DFT results

AsB₂In₂N₂Sb in Cm by HSE06 -> formation energy 0.06 eV per atom
ordered Ga₀.₇₅Al₁.₂₅AsBi in R3m by r2SCAN -> formation energy -0.20 eV per atom
ordered In₀.₈Al₀.₂Sb₀.₂P₀.₈ in Imm2 by PBEsol -> formation energy -0.21 eV per atom
ordered Cd₀.₅Zn₀.₅S₀.₂₅Te₀.₇₅ in Amm2 by PET-MAD-S 1.6 (machine-learned potential) -> formation energy -0.62 eV per atom
ordered CaGe₂As₁.₅P₀.₅ in Pm by r2SCAN+rVV10 -> formation energy -0.49 eV per atom
Zr₂Co₂Cu intermetallic in Immm by r2SCAN -> formation energy -0.18 eV per atom
WMoRhRu intermetallic in Pmmm by MACE-MPA-0 (machine-learned potential) -> formation energy -0.07 eV per atom
W₅VN₆ (tungsten vanadium nitride) in P-6m2 by PBEsol -> formation energy -0.48 eV per atom
TlSrBr3 in R3c by BEEF-vdW -> formation energy -1.86 eV per atom
sulfur dioxide in Aea2 by r2SCAN+D3(BJ) -> formation energy -1.10 eV per atom
ScZnGa₂ intermetallic in R-3m by PBEsol -> formation energy -0.36 eV per atom
ordered GeS₀.₄Se₁.₂Te₀.₄ in P3m1 by r2SCAN+rVV10 -> formation energy -0.13 eV per atom
Na₂ThBr₆ (sodium thorium bromide) in P-31m by r2SCAN+D3(BJ)-ATM -> formation energy -2.09 eV per atom
AgBiSe (silver bismuth selenide) in Pnma by optB86b-vdW (remark: doubtful: it includes the strain energy of another functional's geometry) -> formation energy -0.02 eV per atom
CGe8Si3 in P3m1 by PBEsol -> formation energy 0.25 eV per atom
Zr₂Zn intermetallic in I4/mmm by optB88-vdW -> formation energy -0.18 eV per atom
La₂Ir₂Ni intermetallic in Immm by PET-OMat-S (machine-learned potential) -> formation energy -0.59 eV per atom
CN₂Ta₂Zr in I4mm by r2SCAN -> formation energy -1.21 eV per atom
ordered Ba₀.₂₅Sr₀.₂₅Ca₀.₅I₂ in Immm by PBEsol -> formation energy -1.84 eV per atom
NaMgAs in R-3m by PBEsol -> formation energy -0.60 eV per atom
Ba₂CoGa intermetallic in R3m by vdW-DF-cx -> formation energy -0.07 eV per atom
Fe₂CoGe (iron cobalt germanide) in P4/mmm by optB88-vdW (remark: doubtful: it includes the strain energy of another functional's geometry) -> formation energy -0.06 eV per atom
KLi₄Nb₂S₈Tl in Pm by HSE06 -> formation energy -1.19 eV per atom
B₂GaN₂P in I-4m2 by r2SCAN -> formation energy -0.40 eV per atom
NbOsP in F-43m by r2SCAN -> formation energy -0.53 eV per atom
SrPt₃Si₂ (strontium platinum silicide) in P6/mmm by optB88-vdW -> formation energy -0.80 eV per atom
RuAl2 in I4/mmm by MACE-MPA-0 (machine-learned potential) -> formation energy -0.69 eV per atom
RbHgScF₆ (rubidium mercury scandium fluoride) in P312 by r2SCAN+rVV10 -> formation energy -3.10 eV per atom
SrCd2F6 in P-31m by PBEsol -> formation energy -2.71 eV per atom
AlGeKO₄ in I-4 by PBEsol -> formation energy -2.27 eV per atom
ZrTa₂Nb₃ intermetallic in P4/mmm by MS1 -> formation energy 0.04 eV per atom
Li₂BaTiO₄ (lithium barium titanium oxide) in I-42m by HSE06 -> formation energy -2.75 eV per atom